Calculated properties

1. cubic Li12Mg3Si4 (space group No. 220): DFT-r2SCAN plasma energy 1.40 eV, Fermi-surface rms average of vF 3.77 ×10⁵ m/s, ρλ 106 ×10⁻¹⁶ Ω m²
2. monoclinic Na2MnS3 (space group No. 12): DFT-r2SCAN net magnetization 0.00 μB/atom
3. orthorhombic V2Cr3Si3 (space group No. 72): DFT-r2SCAN average QTAIM charge of V 0.82 e, average QTAIM charge of Cr 0.47 e, average QTAIM charge of Si -1.02 e
4. tetragonal KNaNbOF5 (space group No. 129): DFT-r2SCAN energy spacing of the two uppermost valence bands 0.00 eV
5. cubic YPdAuIn (space group No. 216): DFT-r2SCAN dNN(Au–In) 2.97 Å, dNN(Pd–In) 2.97 Å, dNN(Y–Pd) 2.97 Å
6. orthorhombic BaAgGe2 (space group No. 63): DFT-r2SCAN volume 26.5 Å³ per atom
7. tetragonal CaLa2SbN (space group No. 123): r2SCAN+rVV10 maximum ρλ over the transport axes 15.0 ×10⁻¹⁶ Ω m²
8. PdAu5Zn8 (space group I-4): DFT-r2SCAN CIELAB lightness L* 94, colour parameter a* -1, colour coordinate b* 3, CIELAB chroma C* 3
9. monoclinic CdZnO2 (space group No. 8): r2SCAN + SOC valence-band spin splitting Δv 5 meV, linear spin-splitting coefficient for holes 0.07 eV Å, conduction-band spin splitting 0.00 meV
10. triclinic C8H30N4O12P4 (space group No. 2): r2SCAN+rVV10 m*h,a 3.5 m_e
11. orthorhombic Ba6Au2Al (space group No. 69): r2SCAN+rVV10 second-order elastic constant C44 6.0 GPa, second-order elastic constant C55 13.8 GPa, second-order elastic constant C66 7.2 GPa
12. monoclinic La8RhCu2 (space group No. 12): DFT-r2SCAN CIELAB lightness L* 84, colour parameter a* -1, colour coordinate b* 6, CIELAB chroma C* 6
13. tetragonal Nb2Ni9Ag (space group No. 123): DFT-r2SCAN heat of formation -0.11 eV per atom
14. monoclinic Na2Cu2SnS4 (space group No. 12): DFT-r2SCAN density of states at the Fermi energy 0.031 per eV per atom
15. monoclinic AgBiBr4 (space group No. 10): r2SCAN+rVV10 CBM effective mass 0.53 m_e
16. monoclinic Zr2SeS2 (space group No. 15): DFT-r2SCAN 4d orbital population per Zr atom (occupied states) 2.9, 4p orbital population per Se atom (occupied states) 4.5, occupied Se 4p band center relative to the Fermi level -3.98 eV, 3p orbital population per S atom (occupied states) 4.6, occupied S 3p band center relative to the Fermi level -4.67 eV
17. tetragonal MoCuAl2 (space group No. 123): DFT-r2SCAN second-order elastic constant C11 263 GPa, second-order elastic constant C12 97.6 GPa, second-order elastic constant C13 117 GPa, second-order elastic constant C33 258 GPa, second-order elastic constant C44 112 GPa, second-order elastic constant C66 112 GPa
18. hexagonal MnCoSi (space group No. 189): DFT-r2SCAN plasma energy 3.34 eV, Fermi-surface rms average of vF 3.00 ×10⁵ m/s, ρλ 18.7 ×10⁻¹⁶ Ω m², lowest free-carrier plasma energy 3.26 eV, ωp,max 3.49 eV, ρ × λ (best axis) 11.5 ×10⁻¹⁶ Ω m²
19. Sr3Fe2O7 (space group I4/mmm): r2SCAN+U elastic shear modulus 80.8 GPa, E 203 GPa, Poisson ratio 0.26, mass per unit volume 5.41 g/cm³, bulk modulus under hydrostatic loading 139 GPa, A^U 0.04
20. Sr4Bi3F17 (space group P1): DFT-HSE06 computed E_gap 6.39 eV
21. tetragonal Ca5Ga3 (space group No. 140): DFT-r2SCAN plasma energy 2.33 eV, Fermi-surface rms average of vF 3.40 ×10⁵ m/s, ρλ 32.7 ×10⁻¹⁶ Ω m², lowest free-carrier plasma energy 2.16 eV, ωp,max 2.63 eV, ρ × λ (best axis) 26.8 ×10⁻¹⁶ Ω m²
22. orthorhombic GdNiSn (space group No. 62): DFT-r2SCAN DOS(EF) (with SOC) 0.63 per eV per atom
23. orthorhombic CsPtUO6 (space group No. 74): DFT-r2SCAN bare Drude plasma energy 1.50 eV, minimum unscreened plasma energy over polarizations 1.01 eV, first (lowest) plasmon energy 0.95 eV, width of the transparency window above the plasmon 0.00 eV, αs (opaque sample) 80 %, luminous transmittance T_lum for a 10 nm thin film 80 %
24. monoclinic SrCaI4 (space group No. 10): r2SCAN+rVV10 CBM effective mass 0.73 m_e